1. Sc3Cu6Ga5 (C2/m), neutral scandium vacancy defect (VSc) (12-fold site), 28-atom cell, from the pure elements: HSE06 (remark: doubtful: it includes the strain energy of another functional's geometry) E_f 2.9 eV
2. SnS (P21/m), neutral interstitial oxygen (O_i), 32-atom cell, Sn-rich: r²SCAN (remark: doubtful: it includes the strain energy of another functional's geometry) E_f -0.6 eV
3. Sc3PdGa5 (P31m), neutral Ga interstitial, 27-atom cell, from the pure elements: PET-MAD-S 1.6 (machine-learned potential) E_f 2.9 eV
4. Hf2SnSe5Te (Cm), neutral Sn-on-Hf antisite (next to 5 Se and 1 Te), 27-atom cell, from the pure elements: HSE06+D3(BJ) (remark: doubtful: it includes the strain energy of another functional's geometry) E_f 3.3 eV
5. HgZnTe2 (P1), neutral tellurium vacancy defect (VTe) (site 2 of 6), 24-atom cell, from the pure elements: MACE-MPA-0 (machine-learned potential) E_f 1.3 eV
6. Ru3PtAl4 (R-3m), neutral aluminum on the ruthenium site (AlRu) (14-fold site), 32-atom cell, from the pure elements: HSE06 (remark: doubtful: it includes the strain energy of another functional's geometry) E_f 1.1 eV
7. Sc9HfAl2 (P4/mmm), neutral scandium vacancy defect (VSc) (site 4 of 4), 24-atom cell, from the pure elements: r2SCAN-L (remark: doubtful: it includes the strain energy of another functional's geometry) E_f 1.9 eV
8. Au5Sn2Sb2 (C2/m), neutral tin on the antimony site (SnSb), 27-atom cell, from the pure elements: GAM (remark: doubtful: it includes the strain energy of another functional's geometry) E_f -0.3 eV
9. SrPbTeO6 (P312), neutral H interstitial, 27-atom cell, from the pure elements: SevenNet-0 (machine-learned potential) E_f -1.0 eV
10. Cs4Cu2SbBi (Amm2), neutral antimony on the bismuth site (SbBi), 32-atom cell, from the pure elements: SevenNet-0 (machine-learned potential) E_f -0.4 eV
11. Cd2Zn3S3Se2 (Cm), neutral sulfur vacancy defect (VS) (next to 4 Zn), 30-atom cell, from the pure elements: PET-MAD-S 1.6 (machine-learned potential) E_f 4.1 eV
12. La2NiPtO6 (P21/c), neutral O vacancy (site 3 of 3), 40-atom cell, from the pure elements: r2SCAN+rVV10 (remark: doubtful: it includes the strain energy of another functional's geometry) E_f 3.3 eV